m-ZrO2, pair made of Ga incorporated on the Zr sublattice and Ge incorporated on the Zr sublattice, charge 0, spin 1/2, about C1 symmetry, nucleus: Zr with 7 O at 2.02 to 2.37 Å, 2.37 Å from the atom with the most spin by HSE06 (remark: a lower, rearranged state exists) -> N↑ − N↓ in the atom's Voronoi cell 0.002 electrons, atomic p spin population ρp (PAW sphere) 0.001 electrons, integrated d spin density inside the atomic PAW sphere -0.001 electrons
bixbyite In2O3 [Ia-3], Ag on In's site, on the In site with 6 O neighbours at a mean 2.19 Å, net spin 1 μB at charge +1 and 0 μB at charge 0, in a metastable form at charge +1 by DD-r²SCAN -> trap level Et − Ev (+/0) 1.11 eV, trap depth Ec − Et (+/0) 2.41 eV
dissociation of SiBr2Cl* into SiBr2* and Cl* on the Si-terminated HfSi(210) surface (lattice parameters b < c < a) by optB88-vdW//rev-vdW-DF2 (remark: not checked against measurements) -> ΔrE for separately adsorbed species -0.40 eV
beta-Si3N4, pair made of Mg incorporated on the Si sublattice and Mg incorporated on the Si sublattice, charge state -2 by r2SCAN (remark: such values missed their lab check) -> initial-state N 1s core-level binding energy shift relative to the pristine crystal for an atom 3.2 Å from the defect center -2.44 eV, initial-state Si 2p core-level binding energy shift relative to the pristine crystal for an atom 3.2 Å from the defect center -0.90 eV, silicon 2p initial-state chemical shift in binding energy, referenced to the perfect lattice and averaged over the 2 atoms in the lower-valued of 2 distinct sets lying 3.3 Å from the centre of the defect -1.38 eV, Si 2p BE shift vs. defect-free bulk in the initial-state approximation (single atom 3.3 Å from the defect centre, higher-valued of 2 environments at this distance) -0.93 eV, initial-state Si 2p core-level binding energy shift relative to the pristine crystal for an atom 3.7 Å from the defect center -1.44 eV, initial-state Si 2p core-level binding energy shift relative to the pristine crystal for an atom 4.4 Å from the defect center -1.27 eV
sphalerite-type AlN with Zn and Sn occupying 25% and 25% of the cation sublattice, respectively, zero stress, one Al24Zn12Sn12N48 special quasirandom structure (SQS) by r²SCAN+rVV10 -> effective coordination number of N 3.8, mean bond length at N sites 1.960 Å
alpha-Al2O3 [R-3c], pair made of C incorporated on the Al sublattice and Mg incorporated on the Al sublattice, charge +2, spin 1, about C1 symmetry, nucleus: O with 3 Al at 1.86 to 2.06 Å, 2.75 Å from the atom with the most spin by DD-PBE0 on HSE06 geometries -> Fermi contact hyperfine coupling a_iso of ¹⁷O -28.5 MHz, anisotropic ¹⁷O hyperfine coupling constant b (A∥ = a + 2b) -61.8 MHz, ¹⁷O CQ -13.1 MHz, N↑ − N↓ in the atom's Voronoi cell 0.795 electrons
hexagonal AlTa2C [P6_3/mmc], Mg incorporated on the Ta sublattice by RPBE on r²SCAN geometries (remark: not checked against measurements) -> heat of solution of magnesium (references: bulk Mg and bulk Ta) 1.51 eV
low quartz (SiO2), pair made of Ga incorporated on the Si sublattice and S incorporated on the O sublattice, most stable geometry for each charge state by HSE06 (remark: the supercell may bias an open shell's anisotropy; depends on the cell's size; not checked against measurements) -> Fermi level above EV at which the stable charge state changes between +1 and 0, for a hydrostatic volume change of -1.5% 2.036 eV, Fermi level above EV at which the stable charge state changes between +1 and 0, for a hydrostatic volume change of +1.5% 1.787 eV, thermodynamic transition level ε(+1/0) relative to the valence band maximum under -2% biaxial strain in the (001) plane 2.103 eV, thermodynamic transition level ε(+1/0) relative to the valence band maximum under +2% biaxial strain in the (001) plane 1.629 eV, CTL (+1/0) from the valence band edge at -1% strain, [100] uniaxial loading, most favourable orientation 1.972 eV, CTL (+1/0) from the valence band edge at +1% strain, [100] uniaxial loading, most favourable orientation 1.877 eV